First-principles data

crystal & case & method & remark & result \\
\hline
amorphous In-Ga-Zn oxide (In:Ga:Zn = 2:1:3) & O atom (of a hydroxyl; neighbours Zn at 1.98 Å (which has 4 O), In at 2.17 Å (6 O), Zn at 2.19 Å (5 O); H at 1.013 Å; 1.01 Å from the defect) at interstitial H (charge +1; as a hydroxyl; nearest metals Zn at 2.4 Å, Zn at 2.5 Å, In at 2.5 Å, Ga at 2.7 Å and In at 2.7 Å), 1 eV broadening, energy scale calibrated to ZnO's measured peak & r2SCAN with a full core hole & not checked against measurements; a learned potential made the glass; includes a lasting rearrangement of the glass & O K-edge XAS peak cross-section (1st of 3 peaks) 0.79 Mb; O K-edge XAS peak cross-section (peak 2 of 3) 0.94 Mb; oxygen K-edge X-ray absorption cross section at peak 3 of 3 1.19 Mb \\
amorphous-phase In2O3 & O atom (neighbours In at 2.13 Å (which has 6 O), In at 2.19 Å (6 O), In at 2.25 Å (6 O), In at 2.28 Å (6 O)), melt-quench model no. 7, without defects, 1 eV smearing, energy calibration from the experimental ZnO peak position & LAK with a full core hole on r2SCAN geometries & not checked against measurements; a learned potential made the glass & O K-edge XAS peak cross-section (1st of 2 peaks) 0.91 Mb; O K-edge XAS peak cross-section (peak 2 of 2) 1.09 Mb \\
amorphous In-Ga-O with In:Ga = 1:5 & O atom (neighbours Ga at 1.82 Å (which has 4 O), Ga at 1.96 Å (5 O), In at 2.04 Å (5 O)), melt-quench model no. 3, without defects, 1 eV smearing, energy calibration from the experimental ZnO peak position & r2SCAN with a full core hole & not checked against measurements; a learned potential made the glass & O K-edge XAS peak cross-section (1st of 2 peaks) 0.95 Mb; O K-edge XAS peak cross-section (peak 2 of 2) 0.97 Mb \\
amorphous mixed oxide of indium, gallium and zinc in the atomic proportions 10:1:1 & O atom (of a hydroxyl; neighbours In at 2.14 Å (which has 5 O), In at 2.17 Å (6 O); H at 0.966 Å; 0.97 Å from the defect) at interstitial H (charge +1; as a hydroxyl; nearest metals In at 2.8 Å, Zn at 2.8 Å, In at 2.9 Å, Ga at 3.4 Å and In at 3.7 Å), 1 eV broadening, energies calibrated against the measured ZnO peak & r2SCAN with a full core hole & not checked against measurements; a learned potential made the glass; includes a lasting rearrangement of the glass & O K-edge XAS peak cross-section (1st of 4 peaks) 1.07 Mb; O K-edge XAS peak cross-section (peak 2 of 4) 1.12 Mb; oxygen K-edge X-ray absorption cross section at peak 3 of 4 0.75 Mb; cross section at the 4th of 4 maxima in the O K-edge XANES 0.37 Mb \\